Calculated properties

We ran r²SCAN ΔSCF on r²SCAN+rVV10 geometries on a C atom (in CH3; bonded to 3 H, and to Ti of the surface) of the adsorbed product of the step AlMe2Cl → AlMeCl* + Me* on bare TiN(100) (coverage 0.86 per nm²) (remark: not checked against measurements; the program warned about the relaxation's electronic state; the product may have lower forms) and found that its C 1s CLS (reference: C bonded to 3 H and Al in AlMe2Cl gas, WF of the adsorbate-free surface added) is -4.27 eV, its initial-state part of the C 1s shift (relative to C bonded to 3 H and Al in gaseous AlMe2Cl, after adding the adsorbate-free surface's work function) is -1.72 eV and its final-state (screening) part of the C 1s shift (relative to C bonded to 3 H and Al in gaseous AlMe2Cl, after adding the adsorbate-free surface's work function) is -2.55 eV.
When an ordered monolayer of the aminosilane C10H12F5NSi (O-H* + R-SiMe2(NMe2) → O-SiMe2R* + HNMe2, R = pentafluorophenyl) on hydroxylated α-Al$_{2}$O$_{3}$(0001) surface with 15.3 bridging OH groups per nm² (molecular coverage 3.41 nm⁻², 2 per periodic cell) is calculated with BEEF-vdW on rev-vdW-DF2 geometries (remark: this kind of calculation missed its lab check; such changes were mostly too negative; includes a rearrangement of the surface), the ΔWF upon coating (vacuum-level offset, band bending not included) is 2.88 eV.
When the band of the Si-O stretch of O bonded to Al and Si (mixed with the Al-O stretch of O bonded to Al and Si; one mode per cell) at the reacting site before the step Al-O-H* + HfCl4 → Al-O-HfCl3* + HCl (earlier: AlMe3 monomer binds at O-H and loses Me as CH4, then H2O replaces the grafted group's Me with OH, releasing CH4 (twice)) on SiO$_{2}$(101) (α-cristobalite, 4.9 single silanols/nm²) (1.6 nm² supercell) is calculated with r²SCAN+rVV10, the average length of the stretching bonds is 1.589 angstrom, the longitudinal Cartesian force constant between the bonded atoms is 32.1 eV/Å² and the participation of the named motion in the band is 60 %.
We ran r2SCAN on the Fe$_\text{Ga}$–Mg$_\text{Ga}$ center in beta-gallium oxide (space group C2/m) (lowest-energy configuration for each charge state) (remark: not checked against measurements) and found that its trace of the relaxation volume tensor for q = -1, E$_{F}$ at the VBM is 5.1 Å^3 and its trace of the relaxation volume tensor for q = -1, E$_{F}$ at the CBM is -2.1 Å^3.
When Sn(NMe2)4 adsorbed on amorphous HfO2 with 6.7 F per nm² (intact molecule, surface coverage 0.84 nm^-2) is calculated with HSE06-D3//r²SCAN+rVV10 (remark: not checked against measurements; one small patch, and a learned potential made the glass; the surface is metastable, as it has a lower form), the binding energy to the surface (negative if bound) is -2.90 eV.
When an ordered monolayer of the phosphonic acid C18H39O3P (R-PO(OH)2 → RPO3H* + H*, R = octadecyl, H* on a surface anion) on bare GaN(10-10) is calculated with r²SCAN+rVV10 on rev-vdW-DF2 geometries (remark: this kind of calculation missed its lab check; at one density or more, protons moved, so the layer isn't quite the equation's product), the surface coverage that minimizes the energy per molecule (out of 2.43, 3.04 and 4.06) is 3.04 molecules/nm².
We ran binary-encounter-Bethe (BEB) theory on G0W0 levels//ωB97X-D3(BJ) on gaseous SnEt2Cl2 (name: dichlorodiethyltin) (remark: not checked against measurements) and found that its electron-impact total ionization cross section (TICS) at 12 eV is 0.523 Å², its electron-impact total ionization cross section (TICS) at 15 eV is 3.26 Å², its electron-impact total ionization cross section (TICS) at 20 eV is 8.81 Å², its electron-impact total ionization cross section (TICS) at 30 eV is 16.4 Å², its electron-impact total ionization cross section (TICS) at 50 eV is 22.1 Å² and its electron-impact total ionization cross section (TICS) at 70 eV is 22.9 Å².
We ran harmonic transition-state theory on r²SCAN+rVV10//rev-vdW-DF2 on the decomposition of surface-bound MoO$_{2}$Br$_{2}$ to surface-bound MoO$_{2}$Br and Br on Mo(110) with 14.3 coadsorbed Al atoms per nm² (1.12 nm² surface supercell) (remark: the same calculation in rev-vdW-DF2 missed its lab check on clean surfaces' barriers; may be too fast, as any rise to the separated fragments isn't counted) and found that its log₁₀ of the surface reaction probability per collision from the gas phase at 300 °C is 0.0.
When the reaction Rh(hfac)(CO)$_{2}$* → Rh(CF$_{3}$C(O)CC(CF$_{3}$)O)(CO)$_{2}$* + H* on Rh(211) precovered with 5.6 CO per nm² (1.78 nm² cell, hfac: hexafluoroacetylacetonate) is calculated with optB88-vdW//rev-vdW-DF2 (remark: the same calculation in rev-vdW-DF2 missed its lab check on clean surfaces' barriers), the intrinsic activation energy of the surface step, from the adsorbed reactant is 1.10 eV and the saddle-point energy with respect to the gaseous reactant is -1.45 eV.
When the point defect Co$_\text{Sn}$ in rutile tin dioxide (charge +1, spin 1, about C2v symmetry, nucleus: Sn with 6 O at 2.03 to 2.28 Å, 3.92 Å from the atom with the most spin, mean of 2 alike) is calculated with DD-PBE0 on HSE06 geometries (remark: the ground state is unsure), the Voronoi atomic spin population ρ is -0.005 electrons.
When F-doped amorphous In-Ga-O (one F_O, In:Ga = 1:5) (mean over 9 sites with 2 Ga around the defect's anion, Fermi level at the conduction band minimum, against ½F2 and ½O2) is calculated with HSE06 (remark: a learned potential made the glass; not checked against measurements), the formation energy in charge state +1 is -0.32 eV.
When an O atom (bonded to 2 In and 1 Ga; 2.72 Å from the defect) at an O vacancy holding one H (charge +1; as H on metal; the missing O was bonded to 1 In and 2 Ga; nearest metals Ga at 1.8 Å, Ga at 1.9 Å, In at 2.1 Å, Ga at 3.0 Å and Ga at 3.3 Å) in non-crystalline In-Ga oxide of metal composition In:Ga = 1:2 is calculated with r2SCAN (remark: such values missed their lab check; a learned potential made the glass), the ¹⁷O quadrupolar coupling constant C_Q is 4.64 MHz and the asymmetry η$_{Q}$ of the quadrupole coupling tensor is 0.39.
When the reaction BCl* → B* + Cl* (decomposition of an adsorbed fragment; the group's Cl moves to a surface Si atom that is two bonds from its site) bridging the two atoms of one dimer (Si and Si) on otherwise clean Si0.5Ge0.5(001)-2×1, strained to the lattice of Si (−2.0%) (2.36 nm² cell) is calculated with r²SCAN+rVV10 (remark: not checked against measurements; one random arrangement of the alloy), the reaction energy ΔE is 0.45 eV.
We ran r²SCAN ΔSCF on r²SCAN+rVV10 geometries on a surface Al atom (bonded to 3 N and F; 1.8 Å below the adsorbate-free surface's top heavy atom) beside intact adsorbed HF on AlN(0001), with three F for every four top Al atoms (coverage 1.00 per nm²) (remark: its lab check passed, but had no case like this; the slab has an unscreened polarization field; partly dissociated, with a bond stretched by over 18%; the slab's own field lowers the top's lines by roughly 0.55 eV against the substrate's; a bond of the surface opens) and found that its binding energy offset of the aluminum 2p3/2 photoemission peak from the substrate's own peak is 0.98 eV and its initial-state contribution to the substrate-referenced aluminum 2p3/2 binding-energy shift is 0.68 eV.
When the Al$_\text{Zr}$–H$_\text{i}$ center in HZO (HfZrO$_{4}$) (space group Pc) (polar orthorhombic phase, Hf and Zr in alternate (001) planes, charge -1, spin 1/2, about C1 symmetry, nucleus: Zr with 7 O at 2.09 to 2.48 Å, with the most spin) is calculated with HSE06 (remark: hardly checked against measurements for such a metal; this charge is never the stable one; the orbital term is left out, and may be large; the isotropic part lacks core polarization), the anisotropic component (A∥ − A$_{iso}$)/2 of the ⁹¹Zr hyperfine tensor is -13.2 MHz.
We ran rev-vdW-DF2 on an ordered monolayer of the phosphonic acid C11H23O3P (R-PO(OH)2 → RPO3H* + ½ H2, R = undec-10-enyl) on bare (111)-oriented gold surface (molecular coverage 3.92 nm⁻², 2 per periodic cell) (remark: without the herringbone reconstruction) and found that its number of tail bonds in the gauche conformation is 0 per cell, its mean number of adsorbate–substrate bonds is 2 per molecule and its mean bonding distance between oxygen in the molecule and gold in the surface is 2.30 angstrom.
We ran r²SCAN ΔSCF on HSE06 geometries on an As atom (bonded to 1 Si at 2.42 Å, 1 Ga at 2.49 Å and 1 In at 2.67 Å; bonded to the added Si; 0.6 Å into the In0.5Ga0.5As from the interface) at a Ga dangling bond (backed by three As) with Si in place of the Ga (charge +1; spin moment 1 μB; 1.0 Å into the In0.5Ga0.5As from the interface) in a stack of Al2O3 on In0.5Ga0.5As(110) (remark: atoms' shifts narrowly missed their lab check; one small model of the interface; the alloy is an ordered stand-in; the mean of any spin-split line) and found that its As 3d BE shift vs. the same atom without the defect is 0.63 eV.
When H loss from SiH$_{2}$Cl$_{2}$* to form SiHCl$_{2}$* and H* on the Si-terminated (112) facet of tetragonal-phase WSi$_{2}$ already carrying 14.5 Si adatoms per nm² (1.24 nm² surface supercell) is calculated with r²SCAN+rVV10//rev-vdW-DF2 (remark: the same calculation in rev-vdW-DF2 missed its lab check on clean surfaces' barriers; the surface itself rearranges; the layer rearranges into a lower form than its reference; an adsorbed state may be short-lived; the search may have missed a lower arrangement of the layer), the intrinsic activation energy of the surface step, from the adsorbed reactant is 0.37 eV.
When gaseous SnOF (name: fluorooxotin) is calculated with binary-encounter-Bethe (BEB) theory on G0W0 levels//ωB97X-D3(BJ) (remark: not checked against measurements), the electron-impact total ionization cross section (TICS) at 12 eV is 0.130 Å², the electron-impact total ionization cross section (TICS) at 15 eV is 0.720 Å², the electron-impact total ionization cross section (TICS) at 20 eV is 2.11 Å², the electron-impact total ionization cross section (TICS) at 30 eV is 4.04 Å², the electron-impact total ionization cross section (TICS) at 50 eV is 5.77 Å² and the electron-impact total ionization cross section (TICS) at 70 eV is 6.29 Å².
We ran HSE06 on substitutional B on the Si site with added H near the HfO$_{2}$/Si(001) interface (depth 8.6 Å in the Si, upper (001) face against HfO$_{2}$, interface 1) (remark: one site in one model) and found that its integrated spin density in charge state -1 is 1 μ_B and its largest Hirshfeld atomic magnetic moment, on Si, in charge state -1 is 0.23 μ_B.
When an In atom (neighbours O at 2.10, 2.10, 2.13 and 2.17 Å; nearest metal In at 3.25 Å; 2.25 Å from the defect) with the most spin in its sphere at an O vacancy holding one H (charge 0; as H on metal; the missing O was bonded to 2 In and 2 Ga; nearest metals Ga at 2.0 Å, In at 2.1 Å, Ga at 2.2 Å, In at 2.2 Å and Zn at 3.4 Å) in amorphous indium gallium zinc oxide with an atomic ratio of In:Ga:Zn = 2:3:1 is calculated with LAK on r²SCAN geometries (remark: a learned potential made the glass; it may ionize in a larger cell; this form is never the stable one in HSE06), the s-orbital spin population in the atom's PAW sphere is 0.133 electrons, the p contribution to the atom's net spin in its projector augmented-wave (PAW) sphere is 0.079 electrons and the atomic d spin population ρ$_{d}$ within the PAW radius is 0.003 electrons.
We ran r2SCAN on a Ga atom (with a share of the trapped electrons; neighbours O at 1.85, 1.87 and 1.89 Å; nearest metal Ga at 2.46 Å; 1.64 Å from the defect) at an O vacancy with one H 2.2 Å away (charge -1; as H on metal; the missing O was bonded to 2 Ga and 2 Zn; the metals nearest to the vacant site are Ga at 1.4 Å, Ga at 1.6 Å, Zn at 2.1 Å, Zn at 2.6 Å and Zn at 2.7 Å) in non-crystalline Ga-Zn oxide of metal composition Ga:Zn = 1:1 (remark: such values missed their lab check; a learned potential made the glass; metals trap two of the electrons; the sign means little, as η is near 1) and found that its nuclear quadrupole coupling constant C_Q of ⁷¹Ga is 19.8 MHz and its asymmetry η$_{Q}$ of the quadrupole coupling tensor is 0.90.
When the point defect W$_\text{Zn}$ in cubic zinc sulfide is calculated with G0W0@r²SCAN + r²SCAN relaxation energies (remark: spin-orbit coupling matters here, and is left out; less sure for a partly filled d or f shell; the host's gap may be too narrow; not converged with the cell's size; not checked against measurements), the (0/+) CTL above the VBM is 2.80 eV.
When a shorted capacitor of polar (Pca21) Hf0.5Zr0.5O2 (111) between Ru(0001) electrodes (6 cation planes thick, ordered alloy, hcp Ru strained to fit the film, abrupt single-domain model, polarization counted from cubic fluorite, with Mo in place of all the outermost cations and 1 O added for each outermost cation at its top interface, at the top electrode) is calculated with spin-polarized r²SCAN+rVV10 on geometries relaxed without spin (remark: the same calculation in r2SCAN+rVV10 missed its lab check; rough, as the potential in the film isn't linear; includes any change in the interface's bonding), the electron barrier change ΔΦ$_{n}$ upon polarization switching (away from the electrode minus toward it) is 0.11 eV.